Simulation summary

Calculations on U2BN in P21/m (no spin) with r2SCAN yield a density of 15.20 g/cm³, a cohesive energy of 6.20 eV/atom and a states at Fermi level of 1.473 per eV per atom.

Calculations on ZrYN in R-3m (spin-unpolarized) with rev-vdW-DF2 yield a density of 5.90 g/cm³ and a states at Fermi level of 0.823 per eV per atom.

Calculations on BeTiC in P63/mmc with r2SCAN yield a density of 4.42 g/cm³, an energy above competing phases of 57 meV/atom, a cohesive energy of 5.99 eV/atom and a states at Fermi level of 0.15 per eV per atom.

With r2SCAN, we obtain for PtV3C in Pm-3m a density of 9.60 g/cm³, a cohesive energy of 6.01 eV/atom and a states at Fermi level of 0.57 per eV per atom.

Calculations on Rb2ICl in Fm-3m with r2SCAN+rVV10 yield a density of 3.83 g/cm³, an energy above competing phases of 52 meV/atom and a cohesive energy of 3.05 eV/atom.

Calculations on Au4P2S6 in P-1 with rev-vdW-DF2 yield a density of 6.33 g/cm³.

With r2SCAN+rVV10, we obtain for Mn6P2Se3 in R3m a density of 4.78 g/cm³, an energy above competing phases of 100 meV/atom, a cohesive energy of 3.94 eV/atom and a states at Fermi level of 0.06 per eV per atom.

Calculations on AgTlF6 in P21/c with r2SCAN yield a density of 6.25 g/cm³, an energy above competing phases of 46 meV/atom and a cohesive energy of 2.82 eV/atom.

With r2SCAN, we obtain for PbRhO3 in Fd-3m (no spin) a density of 9.09 g/cm³, a cohesive energy of 4.36 eV/atom and a states at Fermi level of 0.509 per eV per atom.

Calculations on Mn3Au11 in C2/m with r2SCAN yield a density of 16.25 g/cm³, an energy above competing phases of 3 meV/atom, a cohesive energy of 3.59 eV/atom and a states at Fermi level of 0.29 per eV per atom.

Calculations on PtMnF6 in R-3 with r2SCAN+U yield a density of 5.71 g/cm³ and an energy above competing phases of -39 meV/atom. Experiment gives PtMnF6 (R-3) a density of 5.64 g/cm³ (LiSbF6 type, powder).

With r2SCAN+rVV10, we obtain for AgKRbAs in Ama2 a density of 4.17 g/cm³, an energy above competing phases of 6 meV/atom and a cohesive energy of 2.46 eV/atom.

Calculations on Th4BiPbN4 in P4/mmm with PBEsol yield a density of 10.22 g/cm³ and a states at Fermi level of 0.46 per eV per atom.

With r2SCAN, we obtain for PtFe2CaO6 in Pbca a density of 6.02 g/cm³, an energy above competing phases of 48 meV/atom and a cohesive energy of 5.11 eV/atom.

With r2SCAN, we obtain for VSrN2 in P4/nmm (spin-unpolarized) a density of 5.06 g/cm³, a cohesive energy of 5.21 eV/atom and a states at Fermi level of 0.77 per eV per atom.

With r2SCAN+rVV10, we obtain for OsCsCl6 in F-43m a density of 3.53 g/cm³, an energy above competing phases of 31 meV/atom and a cohesive energy of 3.32 eV/atom.

Calculations on BiLi2Cs in Fm-3m with r2SCAN+rVV10 yield a density of 5.05 g/cm³, an energy above competing phases of 213 meV/atom and a cohesive energy of 2.05 eV/atom.

With r2SCAN, we obtain for La2Rh3Ge5 in Ibam a density of 8.37 g/cm³, an energy above competing phases of -5 meV/atom, a cohesive energy of 5.25 eV/atom and a states at Fermi level of 0.53 per eV per atom.

With r2SCAN+rVV10, we obtain for CuMgYP2 in P3m1 a density of 4.23 g/cm³, an energy above competing phases of 3 meV/atom and a cohesive energy of 4.53 eV/atom.

With r2SCAN, we obtain for Ga2ZnCu2Cr in P4/mmm a density of 7.93 g/cm³, an energy above competing phases of 57 meV/atom, a cohesive energy of 3.14 eV/atom and a states at Fermi level of 0.24 per eV per atom.

Calculations on Ni3Li2H4 in I4/mmm with r2SCAN yield a density of 5.23 g/cm³, a cohesive energy of 3.07 eV/atom and a states at Fermi level of 0.21 per eV per atom.

Calculations on YIr4B4 in P42/nmc with r2SCAN yield a density of 13.93 g/cm³, an energy above competing phases of 71 meV/atom, a cohesive energy of 6.93 eV/atom and a states at Fermi level of 0.37 per eV per atom.

Calculations on Nb3Sm2LaO12 in I41/amd with r2SCAN yield a density of 5.34 g/cm³ and an energy above competing phases of 99 meV/atom.

With r2SCAN, we obtain for In4PdEu in Cmcm a density of 8.30 g/cm³, an energy above competing phases of -10 meV/atom, a cohesive energy of 3.23 eV/atom and a states at Fermi level of 0.42 per eV per atom.

With r2SCAN+rVV10, we obtain for H5O2I in Cm a density of 2.65 g/cm³ and a cohesive energy of 3.20 eV/atom.

Calculations on AlMgLa in P-62m with r2SCAN yield a density of 3.92 g/cm³, an energy above competing phases of 9 meV/atom, a cohesive energy of 3.42 eV/atom and a states at Fermi level of 0.25 per eV per atom.

With r2SCAN, we obtain for BiBa3N in P63/mmc a density of 6.13 g/cm³, an energy above competing phases of -148 meV/atom and a cohesive energy of 3.68 eV/atom.

Calculations on Ba2Ca3Gd2Te8 in P2 with r2SCAN+rVV10 yield a density of 5.30 g/cm³ and a cohesive energy of 4.46 eV/atom.

Calculations on LiMnO6P in C2/m with r2SCAN+U yield a density of 3.30 g/cm³, an energy above competing phases of 118 meV/atom and a states at Fermi level of 0.10 per eV per atom.

Calculations on ZrNH in R-3m with r2SCAN yield a density of 5.39 g/cm³, an energy above competing phases of 60 meV/atom and a cohesive energy of 5.51 eV/atom.

With r2SCAN+rVV10, we obtain for ScRbTe2 in P-3m1 a density of 4.73 g/cm³, an energy above competing phases of 15 meV/atom and a cohesive energy of 3.97 eV/atom.

With r2SCAN, we obtain for ZrBe2 in I41/amd a density of 4.41 g/cm³, an energy above competing phases of 65 meV/atom, a cohesive energy of 4.57 eV/atom and a states at Fermi level of 0.74 per eV per atom. As measured, ZrBe2 (P6/mmm) has a density of 4.429 g/cm³ (X-ray density).